compound	system	theory	remark	result
single F-for-O substitution in an amorphous oxide with cation composition In:Ga:Zn = 4:2:3	site: O, original bond lengths: O–Ga 1.89 and 1.92 Å, O–In 2.29 and 2.30 Å	DD-PBE0	a learned potential made the glass; not checked against measurements; one site in one model	O-vacancy filling reaction energy vs. ½F2 (q_empty = 0, q_filled = +1, EF at CBM, favorable below zero) -4.54 eV; O-vacancy filling reaction energy vs. ½F2 (q_empty = +2, q_filled = +1, EF at CBM, favorable below zero) -4.29 eV
O-site N dopant in a-InGaZnO4	at an O site originally bonded to Ga at 1.93 Å, Zn at 1.95 Å, Ga at 1.97 Å	DD-PBE0	a learned potential made the glass; not checked against measurements, and a related check on crystals missed; one site in one model	O-vacancy filling reaction energy vs. ½N2 (q_empty = 0, q_filled = -1, EF at CBM, favorable below zero) 0.26 eV; O-vacancy filling reaction energy vs. ½N2 (q_empty = +2, q_filled = -1, EF at CBM, favorable below zero) 0.63 eV
Cl dopant at the O site of amorphous In-Ga-O with cation ratio In:Ga = 1:5	in place of an O atom that had three Ga nearest neighbors at 1.83, 1.95 and 1.95 Å	DFT (r2SCAN)	a learned potential made the glass; not checked against measurements; one site in one model	O-vacancy filling reaction energy vs. ½Cl2 (q_empty = 0, q_filled = +1, EF at CBM, favorable below zero) -2.63 eV; O-vacancy filling reaction energy vs. ½Cl2 (q_empty = +2, q_filled = +1, EF at CBM, favorable below zero) -2.19 eV
F on O's site in amorphous Ga-Zn oxide (Ga:Zn = 5:1)	at an O site originally bonded to Ga at 1.80 Å, Ga at 1.83 Å, Zn at 2.03 Å	hybrid DFT (HSE06)	a learned potential made the glass; not checked against measurements; one site in one model	O-vacancy filling reaction energy vs. ½F2 (q_empty = 0, q_filled = +1, EF at CBM, favorable below zero) -3.21 eV; O-vacancy filling reaction energy vs. ½F2 (q_empty = +2, q_filled = +1, EF at CBM, favorable below zero) -5.11 eV
F on O's site in amorphous In-Zn oxide (In:Zn = 1:2)	mean over sites	DD-PBE0	a learned potential made the glass; not checked against measurements	O-vacancy filling reaction energy vs. ½F2 (q_empty = +2, q_filled = +1, EF at CBM, favorable below zero) -4.21 eV
N dopant at the O site of amorphous In-Zn-O with cation ratio In:Zn = 1:1	host O site with Zn/In/In/Zn neighbours originally at 1.96/2.09/2.14/2.22 Å	HSE06 (relaxed in HSE06)	a learned potential made the glass; not checked against measurements, and a related check on crystals missed; one site in one model	O-vacancy filling reaction energy vs. ½N2 (q_empty = 0, q_filled = -1, EF at CBM, favorable below zero) 1.12 eV; O-vacancy filling reaction energy vs. ½N2 (q_empty = +2, q_filled = -1, EF at CBM, favorable below zero) 1.79 eV
single F-for-O substitution in an amorphous oxide with cation composition In:Ga:Zn = 2:1:3	local environment of the original O: three In–O bonds (2.05, 2.28, 2.29 Å), one Zn–O bond (2.16 Å)	DFT (r2SCAN)	a learned potential made the glass; not checked against measurements; one site in one model	O-vacancy filling reaction energy vs. ½F2 (q_empty = 0, q_filled = +1, EF at CBM, favorable below zero) -4.73 eV; O-vacancy filling reaction energy vs. ½F2 (q_empty = +2, q_filled = +1, EF at CBM, favorable below zero) -3.77 eV
single F-for-O substitution in an amorphous oxide with cation composition In:Ga:Zn = 1:3:6	O site with Ga–O = 1.82 Å and Zn–O = 1.87, 1.94 Å before defect formation	DD-PBE0	a learned potential made the glass; not checked against measurements; one site in one model	O-vacancy filling reaction energy vs. ½F2 (q_empty = 0, q_filled = +1, EF at CBM, favorable below zero) -3.17 eV; O-vacancy filling reaction energy vs. ½F2 (q_empty = +2, q_filled = +1, EF at CBM, favorable below zero) -5.24 eV
single N-for-O substitution in an amorphous oxide with cation composition In:Ga:Zn = 3:2:1	averaged over sites	DFT (r2SCAN)	a learned potential made the glass; not checked against measurements, and a related check on crystals missed	O-vacancy filling reaction energy vs. ½N2 (q_empty = 0, q_filled = -1, EF at CBM, favorable below zero) 0.25 eV; O-vacancy filling reaction energy vs. ½N2 (q_empty = +2, q_filled = -1, EF at CBM, favorable below zero) 0.72 eV
F dopant at the O site of amorphous Ga-Zn-O with cation ratio Ga:Zn = 1:2	O site originally coordinated by two Ga at 1.83 and 1.85 Å and one Zn at 1.99 Å	HISS	a learned potential made the glass; not checked against measurements; one site in one model	O-vacancy filling reaction energy vs. ½F2 (q_empty = 0, q_filled = +1, EF at CBM, favorable below zero) -3.84 eV; O-vacancy filling reaction energy vs. ½F2 (q_empty = +2, q_filled = +1, EF at CBM, favorable below zero) -6.16 eV
F on O's site in amorphous In-Ga oxide (In:Ga = 2:1)	at an O site originally bonded to In at 2.12 Å, In at 2.15 Å, In at 2.24 Å, In at 2.26 Å	hybrid DFT (HSE06)	a learned potential made the glass; not checked against measurements; one site in one model	O-vacancy filling reaction energy vs. ½F2 (q_empty = 0, q_filled = +1, EF at CBM, favorable below zero) -4.67 eV; O-vacancy filling reaction energy vs. ½F2 (q_empty = +2, q_filled = +1, EF at CBM, favorable below zero) -4.49 eV
single F-for-O substitution in an amorphous oxide with cation composition In:Ga:Zn = 1:1:2	O site originally coordinated by two Zn (1.94, 2.00 Å), one In (2.12 Å) and one Ga (2.14 Å)	DFT (r2SCAN)	a learned potential made the glass; not checked against measurements; one site in one model; includes a lasting rearrangement of the glass	O-vacancy filling reaction energy vs. ½F2 (q_empty = 0, q_filled = +1, EF at CBM, favorable below zero) -4.33 eV; O-vacancy filling reaction energy vs. ½F2 (q_empty = +2, q_filled = +1, EF at CBM, favorable below zero) -5.00 eV
F dopant at the O site of amorphous In-Zn-O with cation ratio In:Zn = 1:3	O site originally coordinated by three Zn at 1.98, 2.03 and 2.04 Å and one In at 2.06 Å	HSE06 (relaxed in HSE06)	a learned potential made the glass; not checked against measurements; one site in one model	O-vacancy filling reaction energy vs. ½F2 (q_empty = 0, q_filled = +1, EF at CBM, favorable below zero) -4.55 eV; O-vacancy filling reaction energy vs. ½F2 (q_empty = +2, q_filled = +1, EF at CBM, favorable below zero) -3.96 eV
single F-for-O substitution in an amorphous oxide with cation composition In:Ga:Zn = 5:1:6	O position, pre-defect bond distances (Å): 2.03 (In), 2.05 (Zn), 2.09 (In), 2.44 (Zn)	DFT (r2SCAN)	a learned potential made the glass; not checked against measurements; one site in one model	O-vacancy filling reaction energy vs. ½F2 (q_empty = 0, q_filled = +1, EF at CBM, favorable below zero) -4.35 eV; O-vacancy filling reaction energy vs. ½F2 (q_empty = +2, q_filled = +1, EF at CBM, favorable below zero) -4.30 eV
single F-for-O substitution in an amorphous oxide with cation composition In:Ga:Zn = 2:1:2	O site, original bond lengths 1.80 Å (Ga), 1.96 Å (Zn), 2.10 Å (In)	HSE06 (relaxed in HSE06)	a learned potential made the glass; not checked against measurements; one site in one model	O-vacancy filling reaction energy vs. ½F2 (q_empty = 0, q_filled = +1, EF at CBM, favorable below zero) -3.78 eV; O-vacancy filling reaction energy vs. ½F2 (q_empty = +2, q_filled = +1, EF at CBM, favorable below zero) -4.33 eV
single N-for-O substitution in an amorphous oxide with cation composition In:Ga:Zn = 3:1:1	O site with Ga–O = 1.83 Å and In–O = 2.07, 2.20 Å before defect formation	DFT (r2SCAN)	a learned potential made the glass; not checked against measurements, and a related check on crystals missed; one site in one model; in a larger cell the conduction band may take its electrons	O-vacancy filling reaction energy vs. ½N2 (q_empty = 0, q_filled = -1, EF at CBM, favorable below zero) 1.38 eV; O-vacancy filling reaction energy vs. ½N2 (q_empty = +2, q_filled = -1, EF at CBM, favorable below zero) 1.64 eV
N dopant at the O site of amorphous Ga-Zn-O with cation ratio Ga:Zn = 1:1	O site with Ga–O = 1.79 Å and Zn–O = 1.90, 1.95 Å before defect formation	DFT (r2SCAN)	a learned potential made the glass; not checked against measurements, and a related check on crystals missed; one site in one model	O-vacancy filling reaction energy vs. ½N2 (q_empty = 0, q_filled = -1, EF at CBM, favorable below zero) 0.25 eV; O-vacancy filling reaction energy vs. ½N2 (q_empty = +2, q_filled = -1, EF at CBM, favorable below zero) -0.97 eV
N on O's site in amorphous In-Ga oxide (In:Ga = 1:1)	at an O site originally bonded to Ga at 1.84 Å, Ga at 1.86 Å, In at 2.08 Å	DD-PBE0	a learned potential made the glass; not checked against measurements, and a related check on crystals missed; one site in one model	O-vacancy filling reaction energy vs. ½N2 (q_empty = 0, q_filled = -1, EF at CBM, favorable below zero) 0.10 eV; O-vacancy filling reaction energy vs. ½N2 (q_empty = +2, q_filled = -1, EF at CBM, favorable below zero) 0.15 eV
single Cl-for-O substitution in an amorphous oxide with cation composition In:Ga:Zn = 1:2:1	O site originally coordinated by two Ga (1.84, 1.93 Å), one In (2.10 Å) and one Zn (2.30 Å)	HSE06 (relaxed in HSE06)	a learned potential made the glass; not checked against measurements; one site in one model; includes a lasting rearrangement of the glass	O-vacancy filling reaction energy vs. ½Cl2 (q_empty = 0, q_filled = +1, EF at CBM, favorable below zero) -0.84 eV; O-vacancy filling reaction energy vs. ½Cl2 (q_empty = +2, q_filled = +1, EF at CBM, favorable below zero) -1.64 eV
F dopant at the O site of amorphous In-Ga-O with cation ratio In:Ga = 1:2	O site with Ga–O = 1.82 Å and In–O = 2.10, 2.21 Å before defect formation	hybrid DFT (HSE06)	a learned potential made the glass; not checked against measurements; one site in one model	O-vacancy filling reaction energy vs. ½F2 (q_empty = 0, q_filled = +1, EF at CBM, favorable below zero) -4.24 eV; O-vacancy filling reaction energy vs. ½F2 (q_empty = +2, q_filled = +1, EF at CBM, favorable below zero) -4.88 eV
single F-for-O substitution in an amorphous oxide with cation composition In:Ga:Zn = 1:1:4	O site with Ga–O = 1.82 Å and Zn–O = 1.90, 1.94 Å before defect formation	HSE06 (relaxed in HSE06)	a learned potential made the glass; not checked against measurements; one site in one model	O-vacancy filling reaction energy vs. ½F2 (q_empty = 0, q_filled = +1, EF at CBM, favorable below zero) -3.99 eV; O-vacancy filling reaction energy vs. ½F2 (q_empty = +2, q_filled = +1, EF at CBM, favorable below zero) -4.70 eV
N on O's site in amorphous In-Zn oxide (In:Zn = 2:1)	at an O site originally bonded to Zn at 2.09 Å, In at 2.15 Å, In at 2.17 Å, In at 2.21 Å	DD-PBE0	a learned potential made the glass; not checked against measurements, and a related check on crystals missed; one site in one model	O-vacancy filling reaction energy vs. ½N2 (q_empty = +2, q_filled = -1, EF at CBM, favorable below zero) 0.44 eV
O-site F dopant in a-Ga2O3	averaged over sites	DFT (r2SCAN)	a learned potential made the glass; not checked against measurements	O-vacancy filling reaction energy vs. ½F2 (q_empty = 0, q_filled = +1, EF at CBM, favorable below zero) -4.09 eV; O-vacancy filling reaction energy vs. ½F2 (q_empty = +2, q_filled = +1, EF at CBM, favorable below zero) -5.22 eV
single F-for-O substitution in an amorphous oxide with cation composition In:Ga:Zn = 10:1:1	oxygen position formerly bound to one zinc (2.03 Å) and three indium atoms (2.13, 2.16, 2.37 Å)	DD-PBE0	a learned potential made the glass; not checked against measurements; one site in one model	O-vacancy filling reaction energy vs. ½F2 (q_empty = 0, q_filled = +1, EF at CBM, favorable below zero) -3.96 eV; O-vacancy filling reaction energy vs. ½F2 (q_empty = +2, q_filled = +1, EF at CBM, favorable below zero) -4.04 eV